Calculated properties

With DFT (LDA), we obtain for W₆CoCu (Pm3̄) (remark: doubtful: the average over energy may be far from the value at the Fermi level itself, and can even change the other way) a N(E) within ~0.2 eV of E_F of 1.175 states/eV per atom.
Calculations on SnTi2N2O (I4mm) with DFT-PBE yield a N(E) within ~0.2 eV of E_F of 0.338 states/eV per atom.
Calculations on PtNi₃ (Cmmm) with DFT-PBE yield a N(E) within ~0.2 eV of E_F of 1.534 states/eV per atom, a spin polarization P close to the Fermi level of -68.06 % and a maximum local spin moment of 0.789 Bohr magnetons.
With DFT-PBE, we obtain for WGeSi (I4mm) (-2.4% uniaxial strain along [110]) a N(E) within ~0.2 eV of E_F of 0.195 states/eV per atom, a mean carrier speed at the Fermi energy of 4.739 10⁵ m/s, an E(ε) − E(0) of 11.23 meV per atom and a longitudinal stress in uniaxial tension (+) or compression (−) of -10.39 GPa.
Calculations on VMoS2Se2 (P-6m2) (at 4.5 GPa) with PBE+D3(BJ) yield a N(E) within ~0.2 eV of E_F of 0.303 states/eV per atom, a spin polarization P close to the Fermi level of -9.28 % and a maximum local spin moment of 0.690 Bohr magnetons.
Calculations on alpha-Hf (+2% uniaxial strain along [11-20], other dimensions held) with DFT-PBE yield a N(E) within ~0.2 eV of E_F of 0.800 states/eV per atom, a mean carrier speed at the Fermi energy of 3.994 10⁵ m/s, an E(ε) − E(0) of 4.681 meV per atom and a longitudinal stress in uniaxial tension (+) or compression (−) of 3.391 GPa.
Calculations on AgIn (R3̄m) with PBEsol+SOC yield a N(E) within ~0.2 eV of E_F of 0.373 states/eV per atom.
Calculations on Ti2CSi (R-3m) (at 2 GPa) with DFT-PBEsol yield a N(E) within ~0.2 eV of E_F of 0.440 states/eV per atom.
With r2SCAN+rVV10, we obtain for CdSn₃O₄ (Pmm2) (at 3 GPa) (remark: doubtful) a N(E) within ~0.2 eV of E_F of 0.084 states/eV per atom.
With r2SCAN+rVV10, we obtain for NbPI (P6̄m2) a N(E) within ~0.2 eV of E_F of 0.487 states/eV per atom.
Calculations on Li4Ag2ZnGe (R3m) (+0.75% uniaxial strain along [0001]) with DFT-PBE yield a N(E) within ~0.2 eV of E_F of 0.260 states/eV per atom.
Calculations on Sc₂FeAl₃ (R3̄m) with r2SCAN+rVV10 yield a N(E) within ~0.2 eV of E_F of 0.802 states/eV per atom, a spin polarization P close to the Fermi level of -25.76 % and a maximum local spin moment of 2.563 Bohr magnetons.
With DFT-PBEsol, we obtain for Sn2Zn3SSe4 (Cm) a N(E) within ~0.2 eV of E_F of 0.150 states/eV per atom.
Calculations on cubic ZrN (+1.5% uniaxial strain along [001]) with DFT-r2SCAN yield a N(E) within ~0.2 eV of E_F of 0.322 states/eV per atom and a mean carrier speed at the Fermi energy of 10.42 10⁵ m/s.
Calculations on famatinite Cu₃SbS₄ with DFT-PBEsol yield a N(E) within ~0.2 eV of E_F of 0.251 states/eV per atom.
With DFT-PBEsol, we obtain for HfTi3Si4 (Pm) (-1.5% biaxial strain in the (001) plane) a N(E) within ~0.2 eV of E_F of 0.299 states/eV per atom, an E(ε) − E(0) of 6.581 meV per atom and an average in-plane stress (σ_xx + σ_yy)/2 (tensile > 0) of -4.479 GPa.